DFT results

α-cristobalite SiO2(101) with 4.9 Q³ silanols/nm², O atom (in C3H10NOSi; bonded to H and Si; accepting an H bond from O, donating an H bond to O) of the adsorbed product of the step O-SiMe2(NMe2)* + H2O → O-SiMe(NMe2)(OH)* + CH4 (earlier: SiMe2(NMe2)2 binds at O-H and loses NMe2 as HNMe2), adsorbed at a surface density of 0.61 × 10¹⁴ per cm²
functional: HSE06 ΔSCF on r²SCAN+rVV10 geometries
remark: not checked against measurements; the product may have lower forms
O 1s BE shift from O with 2 bonded H neighbors in H2O vapor: -1.74 eV

elementary step H2* + I* → HI* + H* on Mo3Si(110) with Si termination
functional: rev-vdW-DF2
remark: not checked against measurements
reaction energy with each species adsorbed separately: 1.18 eV

Si–Si scission by 2 HF(aq) in SiH(SiH3)2-SiH3 (Si cluster model), 3 extra explicit H2O, [preassociated etchant] = 1 M, associative mechanism
functional: ωB97M-V/SMD//B3LYP-D4
remark: this method missed its lab check; the change with temperature is unreliable
overall free-energy barrier ΔG‡ (80 °C, largest climb from the reactants or any earlier minimum): 142.3 kJ mol⁻¹
lg(k/s⁻¹) per bond from Eyring theory at 80 °C and c(preassociated etchant) = 1 mol/L: -8.2

low-density a-InGaZnO4 (ρ = 4.75 g/cm³), Ga atom (bonded to 4 O; 3.99 Å from the defect) at interstitial H (charge +1; as a hydroxyl; nearest metals Ga at 2.4 Å, Ga at 2.6 Å, Zn at 2.7 Å, Zn at 2.9 Å and In at 3.2 Å)
functional: DFT (r2SCAN)
remark: such values missed their lab check; a learned potential made the glass; the sign means little, as η is near 1
⁷¹Ga quadrupole coupling constant (C_Q): 13.6 MHz
quadrupolar asymmetry: 0.98

gas-phase reaction CrO2Et2 → CrO2HEt + C2H4
functional: transition-state theory on r²SCAN-D4//ωB97M-V
remark: not checked against measurements
log10 k_uni (s⁻¹) in the high-pressure limit at 200 °C: -3.2
log10 k_uni (s⁻¹) in the high-pressure limit at 300 °C: -0.2
log10 k_uni (s⁻¹) in the high-pressure limit at 400 °C: 1.8

hydrogen abstraction from CH3OH* by acac*, yielding CH3O* and Hacac*, on Ru(10-15), Hacac: acetylacetone (enol), acac: acetylacetonate
functional: harmonic transition-state theory on rev-vdW-DF2
remark: this method missed its lab check on barriers; a lower minimum lies just before the saddle
lg(k_f/s⁻¹) at 200 °C, site-normalised, unit coverages: 9.8
lg(k_f/s⁻¹) at 300 °C, site-normalised, unit coverages: 10.2
lg(k_f/s⁻¹) at 400 °C, site-normalised, unit coverages: 10.4

bare (110) face of tungsten, reaction C5HF6O2* + H2O → Hhfac + OH* at a full inhibitor layer of hexafluoroacetylacetone (enol) (bound by Hhfac → C5HO2F6* + ½ H2; 2.0 per nm²), lateral cell area 1.48 nm², under 10 Pa of gas
functional: transition-state theory on r²SCAN+rVV10
remark: this method missed its lab check on layers' densities and losses
log10 of the desorption rate constant of the gaseous product in s⁻¹ at 250 °C: -15.1
log10 of the fraction of impinging molecules that react at 250 °C: -26.2

bare (111) face of copper, reaction HfCp(NMe2)3 → C11H22HfN3* + H* (by C-H scission; HfCp(NMe2)3 = (cyclopentadienyl)tris(dimethylamido)hafnium) at a full inhibitor layer of ethanethiol (bound by EtSH → C2H5S* + ½ H2; 6.1 per nm²), less one molecule per cell,, lateral cell area 1.48 nm², under 10 Pa of gas
functional: transition-state theory on rev-vdW-DF2//r²SCAN+rVV10
remark: not checked against measurements; a product has no bond to the surface, and might desorb; assumes that the H is carried off; the inhibitors move aside, over an unknown barrier; with estimated vibrations
log10 of the site-normalized net reaction rate in s⁻¹ at 150 °C, with competing channels neglected: -14.7
log10 of the site-normalized net reaction rate in s⁻¹ at 250 °C, with competing channels neglected: -12.4
log10 of the site-normalized net reaction rate in s⁻¹ at 350 °C, with competing channels neglected: -10.8

zinc-blende CdS, Mo_i, chemical potentials referenced to the elemental phases
functional: r²SCAN with HSE06 band edges
remark: a lower state may be missing; an unsure finite-size correction; not checked against measurements
formation energy for E_F in the middle of the band gap: 2.79 eV
equilibrium charge state for a mid-gap Fermi level: 3 e

SiH2(NHtBu)2 adsorbed on Ge(100)-(2×1), with one H on each dimer atom, intact molecule, surface coverage 0.39 nm^-2
functional: r²SCAN+rVV10
Bader charge on the adsorbate (net, positive for electron loss): 0.00 e
VL shift upon adsorption: -0.18 eV

bare TiN(100), reaction [C6H5N]H* + Mo(NtBu)2(NMe2)2 → [C6H5N]Mo(NtBu)2(NMe2)* + HNMe2 (Mo(NtBu)2(NMe2)2 = bis(tert-butylimido)bis(dimethylamido)molybdenum) at a full inhibitor layer of aniline (bound by aniline → C6H6N* + ½ H2; 4.5 per nm²), less one molecule per cell,, 1.78 nm² cell, gas at 10 Pa
functional: transition-state theory on r²SCAN+rVV10
remark: not checked against measurements; an unconfirmed saddle; with estimated vibrations
log10 of the site-normalized net reaction rate in s⁻¹ at 150 °C, with competing channels neglected: -20.8
log10 of the site-normalized net reaction rate in s⁻¹ at 250 °C, with competing channels neglected: -17.4
log10 of the site-normalized net reaction rate in s⁻¹ at 350 °C, with competing channels neglected: -15.1

GaN(0001) with H background coverage around the reaction site, reaction CH3* + H* → CH4(g) (recombinative desorption) at two neighbouring top atoms (In-CH3 and Ga-H), 3/4 ML H, 1.05 nm² supercell
functional: HSE06-D3(BJ)//r²SCAN+rVV10
remark: not checked against measurements
reaction energy to the separated products: 1.33 eV
reaction energy to the adsorbed products, before desorption: 0.99 eV
desorption energy of the gaseous product: 0.34 eV

the gas-phase reaction Ge(nBu)Cl3 → GeCl3 + nBu
functional: CCSD(T)//PBE0-D3(BJ)
bond dissociation enthalpy (BDE) at 298 K: 332.8 kJ mol⁻¹

4H-SiC, (V_C–B_Si) defect complex, at the hexagonal C site and the quasi-cubic Si site, total magnetic moment 0 μB (charge +1) and 1 μB (charge 0), metastable state of charge +1
functional: DFT (r2SCAN)
configuration-coordinate difference ΔQ between the q = +1 and q = 0 equilibrium geometries: 1.44 amu^½ Å
maximum atomic displacement between charge states +1 and 0: 0.16 angstrom

vacant O site in amorphous Ga–Zn oxide (Ga:Zn = 1:2), 156-atom supercell, sample 3
functional: HISS + transition-state theory with r²SCAN prefactors
remark: a learned potential made the glass; not checked against measurements; corrected for the glass's own relaxation
E_a of defect diffusion in charge state +2, 100–400 °C: 1.17 eV
log D_0 (base 10, D_0 in cm²/s) from the Arrhenius relation D = D_0 exp(-E_a/kT), q = +2, 100 to 400 °C: -1.8

amorphous InGaZnO_x (In/Ga/Zn molar ratio 1/3/6), 21 Ga atoms, pristine, quenched model 3
functional: DFT (r2SCAN)
remark: not checked against measurements; a learned potential made the glass
standard deviation of the initial-state Ga 1s core-level shift across atoms: 0.23 eV
lowest Ga 1s core-electron binding energy (CEBE) shift from the site average in the initial-state picture: -0.31 eV
highest Ga 1s binding energy shift from the atoms' average in the initial-state approximation: 0.59 eV

the reaction Si2H6* + Cl* → SiH3SiH2* + HCl* on Rh(111) precovered with 4.0 Cl per nm², 1.01 nm² cell
functional: optB88-vdW//rev-vdW-DF2
remark: the same calculation in rev-vdW-DF2 missed its lab check on clean surfaces' barriers; it may split as it lands; the path may rise further; only an estimate, as no saddle converged; further bonds break past the saddle; the top lies below the separated reactants or products
activation energy E_a (reference: reactants adsorbed separately): -0.04 eV

gas-phase ion-pair formation e⁻ + CoCp(CO)(N2) → CoCp(CO)⁻ + N2⁺ + e⁻
functional: ωB97M-V//ωB97X-D3(BJ)
remark: not checked against measurements; the double hybrid and the other functionals disagree; a ground state's spin is unsure; spin-contaminated
thermochemical threshold at 0 K: 15.19 eV

TS1 for Si–O cleavage by H2SO4 in the SiO2 cluster model Si(OSiH3)2F-OSiH3 in aqueous solution, 3 further explicit waters, etchant at 1 mol/L, its parts already together, associative path; at this point: Si-O forms
functional: B3LYP-D4/C-PCM
internuclear distance of the scissile Si–O bond to the leaving group: 1.639 angstrom
imaginary frequency magnitude: 89 1/cm
silicon–oxygen separation along the forming bond: 2.200 angstrom
∠(incoming group···central atom–leaving group): 80 °

Ru2Al3 (space group I4/mmm), Ni on Al's site, the 2a Al site
functional: LAK + defect scattering theory
remark: not checked against measurements
isotropic average of the dilute-limit defect resistivity per at.%: 52.1 μΩ cm per at.%

Si2CN4 (space group No. 41), B_i
functional: DFT (r2SCAN)
remark: the spin is unsure; a lower state may be missing
μ_B in the PAW sphere at defect charge state q = 0: 0.03 Bohr magnetons
μ_B in the PAW sphere at defect charge state q = -2: 0.13 Bohr magnetons

Si(100)-(2×1):H with one H per dimer atom, reaction SiH4 → SiH3* + H* (opening one of the surface's Si-Si bonds), lateral cell area 1.18 nm², under 10 Pa of gas
functional: transition-state theory on r²SCAN+rVV10
remark: this method missed its lab check on sticking probabilities
log10 of the site-normalized net reaction rate in s⁻¹ at 150 °C, with competing channels neglected: -23.6
log10 of the site-normalized net reaction rate in s⁻¹ at 250 °C, with competing channels neglected: -18.6
log10 of the site-normalized net reaction rate in s⁻¹ at 350 °C, with competing channels neglected: -15.2
log10 of the site-normalized net reaction rate in s⁻¹ at 450 °C, with competing channels neglected: -12.7

amorphous HfO2 surface with an OH density of 6.7 nm⁻², reaction O-H* + Hf(MeCp)2Me(OMe) → O-Hf(MeCp)2Me* + MeOH (Hf(MeCp)2Me(OMe) = methoxo(methyl)bis(methylcyclopentadienyl)hafnium) at a full inhibitor layer of butylphosphonic acid (bound by BuPO3H2 + OH* → PC4H10O3* + H2O; 3.3 per nm²), lateral cell area: 1.19 nm²
functional: ωB97M-V//r²SCAN+rVV10
remark: not checked against measurements; a spectator ligand has slipped on or left its metal; one patch of a glass that a learned potential made
reaction energy from the separated reactants to the adsorbed products: 2.10 eV
overall energy change of reaction from isolated reactants to isolated products: 1.73 eV

antipolar orthorhombic (Pbca) ZrO2 with Y on 6.25% of the cation sites, Ce on 3.12% of the cation sites and compensating vacancies on 1.56% of the O sites, stress-free, one quasi-random Zr29Y2CeO63 cell
functional: r²SCAN+rVV10
average Bader charge per Y atom: 2.25 e
average Bader charge per Zr atom: 2.68 e
average Bader charge per Ce atom: 2.40 e
average Bader charge per O atom: -1.34 e